Simulation summary

* HfTeSe4 [C2/m, no. 12], neutral V_Te, 36-atom cell, chemical potentials of the pure elements: optB88-vdW (remark: doubtful: the cell, or its vacuum, may be too small for this result) energy of formation 1.19 eV
* BaLaAu2Sn2 [P-3m1, no. 164]: N12 D(E) averaged from about 0.2 eV below to about 0.2 eV above E_F 0.615 states/eV per atom
* (100) ScGeTe surface [P4/nmm, no. 129], film thickness 13.4 Å: AM05 electron work function 4.22 eV
* V2Se3 [Cm], Ti substituting for V (site 2 of 3), 1 in 12: r2SCAN meta-GGA (remark: doubtful: the cells may be in different spin or electronic states, so their differences needn't come from the stated change) substitution energy E_sub -5.99 eV
* (100) Cs3TaO4 surface [I-42m, no. 121], film thickness 15.3 Å: HSE06 hybrid DFT theoretical min. direct gap 3.895 eV
* BaAgCuSb2, (100)-oriented film, thickness t ≈ 7 Å (ordered-cell indices), Co substitution at the outermost Cu sites: HISS theoretical bandgap 0.00 eV
* In6GaSb7 [C2/m, no. 12], Zn_In (site 1 of 3), 1-in-18 replacement: DFT-LDA (remark: doubtful: it includes the strain energy of another functional's geometry) substitution energy E_sub 0.46 eV
* V2Te3 [C2/m, no. 12], two-dimensional (2D) nanosheet, 2 monolayers: r2SCAN+D3(BJ) D(E) averaged from about 0.2 eV below to about 0.2 eV above E_F 0.550 states/eV per atom
* BiInSb2Te6, sheet: HLE17 (remark: doubtful) conduction band minimum below the vacuum level 5.76 eV
* CaTi2O4 [Cmcm, no. 63], Pd_Ti, 1-in-12 replacement: DFT (PBEsol) D(E) averaged from about 0.4 eV below to about 0.4 eV above E_F 0.363 states/eV per atom
* Cu2B2SSe3 [C2, no. 5], Zn_Cu, 1-in-8 replacement: r2SCAN+D4 substitution energy E_sub 1.37 eV
* Mg2Ga [P-62c, no. 190], Sn_Mg (13-fold site), with 4.17% tin: r2SCAN meta-GGA D(E) averaged from about 0.4 eV below to about 0.4 eV above E_F 0.323 states/eV per atom
* Ru3NiAl6 [Amm2, no. 38], neutral V_Al (site 1 of 6), 30-atom cell, chemical potentials of the pure elements: MACE-MPA-0 (machine-learned potential) energy of formation 3.08 eV
* D019 WIr3 [P63/mmc]: optPBE-vdW D(E) averaged from about 0.4 eV below to about 0.4 eV above E_F 0.617 states/eV per atom
* Sc6PtBi2 [P31m, no. 157], neutral Pt_Bi, supercell of 27 atoms: optB88-vdW D(E) averaged from about 0.4 eV below to about 0.4 eV above E_F 1.182 states/eV per atom
* Sn5Ge2Si5 [P3m1], Al substituting for Si (site 5 of 5), 1 in 15: HISS D(E) averaged from about 0.4 eV below to about 0.4 eV above E_F 0.078 states/eV per atom
* CaAg2GeSi [I4mm, no. 107]: r2SCAN-L D(E) averaged from about 0.4 eV below to about 0.4 eV above E_F 0.315 states/eV per atom
* (100) Y2RhSn surface [P21/m, no. 11], film thickness 11.6 Å: HSE06 hybrid DFT (remark: doubtful: it includes the strain energy of another functional's geometry) surface energy per unit area 1.08 J m⁻²
* PdCu2Se4 [Imma, no. 74], neutral V_Pd, supercell of 28 atoms: HSE06 hybrid DFT D(E) averaged from about 0.4 eV below to about 0.4 eV above E_F 0.330 states/eV per atom
* ScPd4Au5 [P-1], (001) surface, 6.1 Å film: HSE06 hybrid DFT electron work function 4.98 eV
* Zn3Ga2Si3N8 [Cmm2, no. 35], neutral Zn_Ga (next to 2 N), supercell of 32 atoms: DFT (PBEsol) (remark: doubtful) theoretical max. energy gap near E_F 0.582 eV
* ScOCl [Pmmn, no. 59], two-dimensional (2D) nanosheet, 3 monolayers: rVV10 conduction band minimum below the vacuum level 4.20 eV
* (110) Ag5Al2 surface [I4/mmm, no. 139], film thickness 8.7 Å: DFT-LDA theoretical bandgap 0.00 eV
* Au3Zn [P-6m2]: SevenNet-0 (machine-learned potential) (remark: without LO-TO splitting) highest Γ-point phonon frequency 200 cm^-1
* In2SnGeTe4 [P2/m, no. 10]: DFT-LDA D(E) averaged from about 0.4 eV below to about 0.4 eV above E_F 0.406 states/eV per atom
* Mg7ZnSeTe7 [Pmm2, no. 25]: HSE06 hybrid DFT volumetric mass density 3.898 g/cc, average nearest-neighbor distance 2.713 Å, a-axis lattice constant 4.493 Å, unit cell dimension b 8.999 Å, lattice constant c 12.72 Å, Mg–neighbour distance averaged over the 4 closest atoms 2.763 Å
* Au2Ni3Sn2 [R-3m, no. 166], neutral V_Ni (14-fold site), supercell of 28 atoms: r2SCAN meta-GGA D(E) averaged from about 0.4 eV below to about 0.4 eV above E_F 0.468 states/eV per atom
* Sr2CdO3 [Imm2, no. 44], neutral V_Cd, supercell of 30 atoms: PBEsol0 theoretical max. energy gap near E_F 2.523 eV, theoretical gap between the highest occupied and lowest unoccupied levels 1.109 eV, net spin magnetic moment per cell 2 μB, maximum local spin moment 0.270 μB
* Y2CdSe4 [I41/amd, no. 141], P_Se, 1-in-16 replacement: r2SCAN meta-GGA (remark: doubtful: the moment doesn't fit the electron count, so bands are partly filled on this k-mesh) net spin magnetic moment per cell 0.520 μB, maximum local spin moment 0.138 μB
* In2AlAs3 [Cmc21], (110) surface, 4.1 Å film: MACE-MPA-0 (machine-learned potential) surface energy per unit area 0.42 J m⁻²
* RuO2 [P42/mnm, no. 136], Br_O, 1-in-16 replacement: TPSS D(E) averaged from about 0.4 eV below to about 0.4 eV above E_F 0.636 states/eV per atom
* Cu2Sb3 [R-3c, no. 167]: SevenNet-0 (machine-learned potential) formation enthalpy 0.06 eV per atom